Q: What does r²SCAN give for the In1 N3 Y4(21-30) surface [P6<sub>3</sub>/mmc]?
A: The surface formation energy is 1.46 J/m2.

Q: What does r²SCAN give for the Th3P4-type Ti<sub>3</sub>N<sub>4</sub>(332) surface (remark: may be polar)?
A: The surface formation energy is 1.74 J/m2.

Task: estimate the r²SCAN result for the Cu2 Li1 P3 S3 Si3(10-10) surface [P31m].
Answer: surface formation energy 0.64 J/m2

Q: What does r²SCAN give for the Cs7 Ga4 Hf1 Lu3 O16(111) surface [P-4]?
A: The surface formation energy is 0.69 J/m2.

Task: estimate the r²SCAN result for the (101) surface of AlGeTaO6 [P42nm].
Answer: surface formation energy 1.20 J/m2

Task: estimate the r²SCAN result for the Be3 Ge1 Ti2(11-20) surface [P6<sub>3</sub>/mmc].
Answer: surface formation energy 2.18 J/m2

Q: What does r²SCAN give for the Cl1 P1 Pt1 S1(010) surface [Pc]?
A: The surface formation energy is 0.73 J/m2.

Q: What does r²SCAN give for the Al4 Co2 O9(01-12) surface [P-3c1] (nonmagnetic calculation)?
A: The surface formation energy is 1.89 J/m2.

Q: What does r²SCAN give for the Mn1 Ni7(111) surface [Fm-3m]?
A: The surface formation energy is 2.09 J/m2.

Q: What does r2SCAN+rVV10 give for the Pa1 Te5(021) surface [Cmcm]?
A: The surface formation energy is 0.25 J/m2.

Q: What does r2SCAN+rVV10 give for the Bi2 F4 O1(0001) surface [R-3m]?
A: The surface formation energy is 0.23 J/m2.

Q: What does r²SCAN give for the (100) surface of Cu7AgP16 [P1]?
A: The surface formation energy is 0.48 J/m2.

Task: estimate the r²SCAN result for the Li2 N4 Zr3(11-20) surface [R-3m].
Answer: surface formation energy 1.26 J/m2

Q: What does r²SCAN give for the Hg1 Te3 Zn2(010) surface [Cc]?
A: The surface formation energy is 0.23 J/m2.

Task: estimate the r2SCAN+rVV10 result for the Ca2 O9 Sr6 Y1(2-1-16) surface [R-3].
Answer: surface formation energy 0.62 J/m2

Task: estimate the r2SCAN+rVV10 result for the Pt1 Se2 Tl2(310) surface [Pbam].
Answer: surface formation energy 0.46 J/m2

Q: What does r2SCAN+D4 give for the orthorhombic HgO(010) surface?
A: The surface formation energy is 0.30 J/m2.

Task: estimate the r²SCAN result for the Ag1 Au1 O8 Pd2 Zn4(021) surface [Pmmm] (remark: may be polar).
Answer: surface formation energy 1.03 J/m2

Task: estimate the GGA-PBEsol result for the C3 Sc1 W2(10-13) surface [P6<sub>3</sub>/mmc].
Answer: surface formation energy 3.11 J/m2

Q: What does r²SCAN give for the Be1 Ru1 Si1(111) surface [Fdd2] (remark: may be polar)?
A: The surface formation energy is 2.63 J/m2.

Task: estimate the r2SCAN+rVV10 result for the (001) surface of Li2Ti6Zn [I4/mmm].
Answer: surface formation energy 0.96 J/m2

Task: estimate the r2SCAN+rVV10 result for the (21-31) surface of InSnBi [P63/mmc].
Answer: surface formation energy 0.49 J/m2

Task: estimate the GGA-PBEsol result for the (0001) surface of ScHfNb4 [P-3m1].
Answer: surface formation energy 1.94 J/m2

Q: What does r²SCAN give for the Ga2 Hg1 Sb4 Si1(101) surface [I-42m]?
A: The surface formation energy is 0.57 J/m2.